Simulation summary

* 3C-gallium phosphide, point defect Rh<sub>Ga</sub>, in its lowest form at each charge: r2SCAN (remark: not checked against measurements) relaxation volume (charge state +1, electron reservoir at the VBM) -3.1 Å³, relaxation volume for q = +1, E<sub>F</sub> at the CBM -6.2 Å³, biaxial strain coefficient of the defect formation energy ((001) plane, tensile positive), lowest value over all orientations, charge state +1, Fermi energy at the valence-band edge -16 meV/%, upper bound over defect orientations of the formation energy change per unit tensile biaxial strain in the (001) plane, charge +1, Fermi level at VBM 37 meV/%, strain sensitivity of the defect formation energy under [110] uniaxial tensile stress, signed minimum over orientations (q = +1, Fermi level at VBM) -43 meV/%, strain coefficient of the formation energy (tension positive) for uniaxial loading along [110] with free lateral relaxation, most positive over orientations, charge +1, Fermi level at E<sub>V</sub> 27 meV/%
* α-quartz SiO2 (P3221), Al on Si's site next to interstitial F, in its lowest form at each charge: r2SCAN (remark: not checked against measurements) relaxation volume (charge state -1, electron reservoir at the VBM) 34.0 Å³, relaxation volume for q = -1, E<sub>F</sub> at the CBM 19.1 Å³
* cubic boron arsenide, nearest-neighbor Be<sub>B</sub>–v<sub>B</sub> pair, in its lowest form at each charge: HSEsol (remark: the spin is unsure; not checked against measurements) relaxation volume (charge state -1, electron reservoir at the VBM) 1.5 Å³, relaxation volume for q = -1, E<sub>F</sub> at the CBM 2.5 Å³, biaxial strain coefficient of the defect formation energy ((001) plane, tensile positive), lowest value over all orientations, charge state -1, Fermi energy at the valence-band edge -113 meV/%, upper bound over defect orientations of the formation energy change per unit tensile biaxial strain in the (001) plane, charge -1, Fermi level at VBM 161 meV/%, strain sensitivity of the defect formation energy under [110] uniaxial tensile stress, signed minimum over orientations (q = -1, Fermi level at VBM) -60 meV/%, strain coefficient of the formation energy (tension positive) for uniaxial loading along [110] with free lateral relaxation, most positive over orientations, charge -1, Fermi level at E<sub>V</sub> 161 meV/%
* TiSi<sub>2</sub> (titanium disilicide) (Cmcm), bound C–vacancy pair, with the vacancy on the Ti site,, C next to 3 Si and 2 Ti: r2SCAN (remark: rough, from a coarse k-mesh) relaxation volume 4.5 Å³
* diamond cubic Si (Fd-3m), Se on Si's site next to a vacancy of Si, in its lowest form at each charge: r2SCAN relaxation volume (charge state -1, electron reservoir at the VBM) -13.7 Å³, relaxation volume for q = -1, E<sub>F</sub> at the CBM -10.9 Å³, biaxial strain coefficient of the defect formation energy ((001) plane, tensile positive), lowest value over all orientations, charge state -1, Fermi energy at the valence-band edge 77 meV/%, upper bound over defect orientations of the formation energy change per unit tensile biaxial strain in the (001) plane, charge -1, Fermi level at VBM 162 meV/%, strain sensitivity of the defect formation energy under [110] uniaxial tensile stress, signed minimum over orientations (q = -1, Fermi level at VBM) 14 meV/%, strain coefficient of the formation energy (tension positive) for uniaxial loading along [110] with free lateral relaxation, most positive over orientations, charge -1, Fermi level at E<sub>V</sub> 137 meV/%
* wurtzite aluminum nitride, nearest-neighbor B<sub>Al</sub>–Ca<sub>Al</sub> pair, in its lowest form at each charge: HSE06 (remark: not checked against measurements) relaxation volume (charge state +1, electron reservoir at the VBM) 8.3 Å³, relaxation volume for q = +1, E<sub>F</sub> at the CBM 15.3 Å³, sensitivity of the defect formation energy to biaxial tensile strain in the (001) plane, charge state +1, electron chemical potential at the VBM -121 meV/%, strain sensitivity of the defect formation energy under [100] uniaxial tensile stress, signed minimum over orientations (q = +1, Fermi level at VBM) -86 meV/%, strain coefficient of the formation energy (tension positive) for uniaxial loading along [100] with free lateral relaxation, most positive over orientations, charge +1, Fermi level at E<sub>V</sub> 42 meV/%
* 3C-silicon carbide, point defect S<sub>i</sub>, in the lowest form on its migration path: r2SCAN (remark: not checked against measurements) relaxation volume (charge state +2, electron reservoir at the VBM) 20.9 Å³, relaxation volume for q = +2, E<sub>F</sub> at the CBM 20.0 Å³
* C-type yttrium oxide, point defect Fe<sub>i</sub>, in the lowest form on its migration path: r2SCAN (remark: a rival form or path lies close; not checked against measurements) relaxation volume in charge state 0 6.0 Å³